CaScMg4 in C2/m by r2SCAN → CIE L* 85, CIELAB a* (+ red, − green) -2, color parameter b* 3, C*ab 4
Mg2NSc6 in Fm-3m, No. 225 by r2SCAN → CIE L* 77, CIELAB a* (+ red, − green) 6, color parameter b* 13, C*ab 14
C3Nb2V2 in C2/m, No. 12 by r2SCAN → CIE L* 77, CIELAB a* (+ red, − green) 3, color parameter b* 3, C*ab 4
Au6Ba2SnZn in C2/m, No. 12 by r2SCAN → CIE L* 83, CIELAB a* (+ red, − green) -1, color parameter b* 5, C*ab 5
Ca5YZn6 in Cmmm by r2SCAN → CIE L* 75, CIELAB a* (+ red, − green) 2, color parameter b* -8, C*ab 8
Hf2PdSi2 in Immm, No. 71 by r2SCAN → CIE L* 73, CIELAB a* (+ red, − green) 3, color parameter b* 3, C*ab 4
La4Ru2Zn3 in C2/m, No. 12 by r2SCAN → CIE L* 77, CIELAB a* (+ red, − green) 2, color parameter b* -1, C*ab 2
HfTaFe2 in P4/mmm by r2SCAN → CIE L* 77, CIELAB a* (+ red, − green) 2, color parameter b* 0.00, C*ab 2